tetragonal ordered HgSe0.5Te0.5 [P-4m2], [001] axis strained uniaxially by -4.5% by DFT-PBE => lowest zone-center optical phonon frequency (negative if imaginary) 18.30 cm⁻¹
trigonal Cd3H4O5 [P-3m1] by PBEsol+D3 => lowest zone-center optical phonon frequency (negative if imaginary) 30.05 cm⁻¹
tetragonal Au2P2Y [I4/mmm] by DFT-PBE => lowest zone-center optical phonon frequency (negative if imaginary) -47.75 cm⁻¹
tetragonal BaO3Ti [P4mm], +1% (100) biaxial strain, out-of-plane dimension fixed by DFT-r2SCAN => lowest zone-center optical phonon frequency (negative if imaginary) -181.6 cm⁻¹, ⟨ε∞⟩ 5.376, directionally averaged long-wavelength refractive index 2.318 [expt.: unstrained BaO3Ti (P4mm): electronic permittivity 5.4, refractive index 2.4 (average index)]
NiAs-type AlP [P63/mmc], -0.5% biaxial strain in the (0001) plane by DFT (LDA) => lowest zone-center optical phonon frequency (negative if imaginary) 193.9 cm⁻¹
Pb3Zr2O7 [I4/mmm] by SevenNet-l3i5 (machine-learned potential) => lowest zone-center optical phonon frequency (negative if imaginary) -115.8 cm⁻¹
tetragonal Co2Fe3Ni [P4/mmm] by EAM (force field) => lowest zone-center optical phonon frequency (negative if imaginary) 141.5 cm⁻¹
hcp Ag [P63/mmc], (0001)-plane biaxial strain: -3.6% by DFT-r2SCAN => lowest zone-center optical phonon frequency (negative if imaginary) 58.64 cm⁻¹